[r2SCAN+rVV10//rev-vdW-DF2] reaction Ru(C2H5)Cp(CO)2* → Ru(C2H5)(CO)2* + (Cp)* on Ru(0001) precovered with 7.5 NH per nm², lateral cell area: 1.59 nm² (remark: the same calculation in rev-vdW-DF2 missed its lab check on clean surfaces' barriers; the clean surface's value is doubtful; it binds differently on the clean surface): transition-state destabilisation relative to the clean surface, both energies referenced to the gas (positive = less stable) = 2.29 eV
[optB88-vdW//rev-vdW-DF2] SiI* → I* + Si* on Si-precovered Mo(110) (16.9 Si atoms/nm²), lateral cell area: 1.12 nm² (remark: the same calculation in rev-vdW-DF2 missed its lab check on clean surfaces' barriers; the barrier may be too high, as the path starts above the reactants' lowest state; the saddle has no imaginary mode on a rigid slab; the clean surface's value is doubtful): transition-state destabilisation relative to the clean surface, both energies referenced to the gas (positive = less stable) = 1.58 eV
[RPBE//rev-vdW-DF2] surface reaction HCOOH(ads) → HCO(ads) + OH(ads) on CO-covered Rh(111) (6.0 CO per nm²), lateral cell area: 1.01 nm² (remark: the barrier may be too high, as the path starts above the reactants' lowest state; the clean surface's value is doubtful): transition-state destabilisation relative to the clean surface, both energies referenced to the gas (positive = less stable) = 0.16 eV